{"formula": "TaCo2Al", "sg": "Fm-3m", "xc": "SCAN+rVV10", "remark": "doubtful", "spin polarization around the Fermi energy [%]": 97.76}
{"formula": "tetragonal In2PdZr(110) surface", "sg": "P4/mmm", "case": "9.1 Å thick film", "xc": "PBEsol", "vacuum work function [eV]": 4.20}
{"formula": "tetragonal Nb3B2", "sg": "P4/mbm", "case": "Mn_Nb center (12-fold site), x_Mn = 4.17%", "xc": "PBEsol", "mean density of states in a window of roughly ±0.4 eV centred on EF [states/eV per atom]": 0.338}
{"formula": "orthorhombic AgYBaSSe2", "sg": "Cmcm", "case": "neutral Y_Ba center, calculated in a cell of 36 atoms", "xc": "HSE06", "computed largest Eg near the Fermi energy [eV]": 2.045, "computed occupied-unoccupied gap [eV]": 0.000}
{"formula": "triclinic Bi3Sb3Se4S2Te3", "sg": "P1", "xc": "r2SCAN-L", "remark": "doubtful: it includes the strain energy of another functional's geometry", "ΔEf [eV per atom]": -0.25}
{"formula": "Sr2MgGa3Sn4", "sg": "C222", "case": "neutral Ga vacancy (5-fold site), 30-atom cell", "xc": "HSE06", "mean density of states in a window of roughly ±0.4 eV centred on EF [states/eV per atom]": 0.326}
{"formula": "orthorhombic NiMoP(010) surface", "sg": "Pnma", "case": "10.9 Å thick film", "xc": "r2SCAN", "vacuum work function [eV]": 4.65}
{"formula": "monoclinic AgMo5(100) surface", "sg": "C2/m", "case": "7.7 Å thick film", "xc": "PET-MAD-S 1.6 (machine-learned potential)", "surface energy γ [J/m^2]": 2.71}
{"formula": "hexagonal Ti5As3", "sg": "P63/mcm", "case": "neutral V_Ti center (5-fold site), in the titanium-rich limit, using a cell of 32 atoms", "xc": "LDA", "remark": "doubtful: it includes the strain energy of another functional's geometry", "defect formation enthalpy ΔHf [eV]": 1.82}
{"formula": "Ti2InN", "sg": "P63/mmc", "case": "Ga substituting for In, 1 in 8", "xc": "HSE06", "substitution energy E_sub [eV]": -0.44}
{"formula": "NaCrSe2", "sg": "R3m", "xc": "HSE06", "highest spin magnetic moment among all atomic sites [Bohr magnetons]": 3.168, "measured": "NaCrSe2 (R-3m): ordered moment = 2.36 μB (for Cr, powder neutron diffraction)"}
{"formula": "Fe3Co3Pt2Ni2", "sg": "Pm", "case": "Pd substituting for Pt (14-fold site), 1 in 6", "xc": "PBEsol", "a [Å]": 6.383, "length of lattice vector b [Å]": 2.725, "lattice parameter c [Å]": 6.766, "mean dopant-site bond length (CN = 14) [Å]": 2.717, "ΔV/V (per-atom volumes) [%]": -0.116}
{"formula": "tetragonal ZnNbSc2", "sg": "P4/mmm", "xc": "SevenNet-l3i5 (machine-learned potential)", "bulk modulus K [GPa]": 79}
{"formula": "monoclinic TlCaI3", "sg": "P21/m", "case": "2D sheet, 2-layer slab", "xc": "rVV10", "remark": "doubtful", "me* [mₑ]": 1.19}
{"formula": "Zr4N", "case": "(110) film, about 11 Å thick, with Ti for the outermost Zr", "xc": "HSEsol", "highest spin magnetic moment among all atomic sites [Bohr magnetons]": 0.942}
{"formula": "alpha-Sn", "sg": "Fd-3m", "case": "Ir substituting for Sn, 1 in 32", "xc": "OFR2", "remark": "doubtful: it includes the strain energy of another functional's geometry", "substitution energy E_sub [eV]": 1.35}
{"formula": "Co5Te6", "sg": "R-3", "case": "(10-11) surface, 16.2 Å film", "xc": "PBEsol", "vacuum work function [eV]": 4.58}
{"formula": "tetragonal In3TiSc12", "sg": "P4/mmm", "case": "neutral Ti_Sc center (site 3 of 5), calculated in a cell of 32 atoms", "xc": "PBEsol", "mean density of states in a window of roughly ±0.4 eV centred on EF [states/eV per atom]": 1.416}
{"formula": "Cs2AgAs", "sg": "Cmcm", "case": "neutral Cs vacancy, 32-atom cell, from the pure elements", "xc": "r2SCAN", "defect formation enthalpy ΔHf [eV]": 1.36}
{"formula": "tetragonal RhRu2Ti3", "sg": "P4/mmm", "xc": "PBEsol", "mean density of states in a window of roughly ±0.4 eV centred on EF [states/eV per atom]": 0.734}
{"formula": "cubic Ir2Si(311) surface", "sg": "Fm-3m", "case": "11.8 Å thick film", "xc": "r2SCAN+SOC", "remark": "doubtful: it includes the strain energy of another functional's geometry", "surface energy γ [J/m^2]": 2.50}
{"formula": "monoclinic Zn2HgCdTe4", "sg": "Cm", "xc": "PET-OMat-S (machine-learned potential)", "atomic volume [Å³/atom]": 33.0}
{"formula": "tetragonal Cu4Mo(110) surface", "sg": "I4/mmm", "case": "3.6 Å thick film", "xc": "HSE06", "mean density of states in a window of roughly ±0.2 eV centred on EF [states/eV per atom]": 0.260}
{"formula": "Ga2Al2P3As", "sg": "P1", "case": "neutral Ga-on-P antisite (site 6 of 6), 32-atom cell", "xc": "PBEsol+D3(BJ)", "remark": "doubtful: the moment doesn't fit the electron count, so bands are partly filled on this k-mesh", "total spin magnetic moment of the cell [Bohr magnetons]": 1.169, "highest spin magnetic moment among all atomic sites [Bohr magnetons]": 0.146}